According to DFT-PBE, CuPt2Al (P3m1) (at 10 GPa) has an electronic DOS in a window of about ±0.2 eV centered on the Fermi energy of 0.453 states/eV per atom and an average vF of 5.749 10⁵ m/s. According to DFT-PBE, TiVO4 (I-4m2) (at 8 GPa) has an electronic DOS in a window of about ±0.2 eV centered on the Fermi energy of 0.482 states/eV per atom, a near-EF spin polarization of 93.43 % and a highest spin magnetic moment among all atomic sites of 1.071 μ_B. At the DFT-PBEsol level, orthorhombic ZrGe₂ (zirconium digermanide) (Cmcm, #63) (+3.6% [100] uniaxial strain) shows an electronic DOS in a window of about ±0.2 eV centered on the Fermi energy of 0.271 states/eV per atom, an elastic strain energy of 10.70 meV per atom and an applied uniaxial stress (σ > 0 for tension) of 5.392 GPa. According to DFT (LDA), trigonal TiWN (P31m, #157) has an electronic DOS in a window of about ±0.2 eV centered on the Fermi energy of 0.409 states/eV per atom.